Computed values

With optB88-vdW, we obtain for a 2D sheet of WSTe (Cm) (1-layer) (remark: doubtful) an ionisation energy of 4.85 eV.
Calculations on ordered Sn$_{0.5}$Ge$_{0.5}$ (110) (F$\bar{4}$3m) (d$_{slab}$ = 11.0 Å, hydrogen termination) with RPBE yield an ionisation energy of 4.38 eV.
With GGA-PBE, we obtain for ordered Sc$_{0.5}$Al$_{0.5}$N (100) (C2/m) (film 13.1 angstroms in thickness) an ionisation energy of 4.05 eV.
With GGA-PBEsol, we obtain for the (11-20) surface of Y2CoAgSb2 (R3m) (4.6 Å film) an ionisation energy of 3.54 eV.
Calculations on a sheet of PbI2 (P63mc) (4 layers) with PBEsol+D3(BJ) yield an ionisation energy of 6.15 eV.
With PBE+D3, we obtain for ordered AlP$_{0.2}$As$_{0.8}$ (11$\bar{2}$0) (R3m) (film 4.0 angstroms in thickness) an ionisation energy of 5.61 eV.
With GGA-PBE, we obtain for a 2D sheet of GeSb$_{2}$Te$_{4}$ (remark: doubtful) an ionisation energy of 4.99 eV.
With HSE06@PBE, we obtain for GeHfO$_{4}$ (100) (Cmmm) (film 9.8 angstroms in thickness) an ionisation energy of 8.91 eV.
With GGA-PBEsol, we obtain for a (100) thin film of Al$_{2}$O$_{3}$ (with a thickness of about 12 Å) an ionisation energy of 6.96 eV.
Calculations on Al$_{2}$Si$_{2}$O$_{7}$ (001) (C2/c) (film 4.4 angstroms in thickness) with GGA-PBEsol yield an ionisation energy of 6.31 eV.
Calculations on a 2D sheet of SnSb$_{2}$S$_{2}$Te$_{2}$ (-0.5% in-plane biaxial strain) with r²SCAN (remark: doubtful) yield an ionisation energy of 4.43 eV.
With rev-vdW-DF2, we obtain for a 2D sheet of rhombohedral As (1-layer) an ionisation energy of 5.47 eV.
Calculations on a sheet of SnSb2Te4 (R-3m) (2 layers) with r2SCAN+rVV10 yield an ionisation energy of 4.78 eV.
With GGA-PBEsol, we obtain for orthorhombic BaI$_{2}$ (001) (Pnma) (film 21.1 angstroms in thickness) an ionisation energy of 5.57 eV.
Calculations on Zn₃SSeTe(112̄0) (P3m1) (4.0 Å film) with GGA-PBEsol yield an ionisation energy of 5.74 eV.
With HSE06@PBE, we obtain for a sheet of AlCl3 (C2/m) (3 layers) an ionisation energy of 8.77 eV.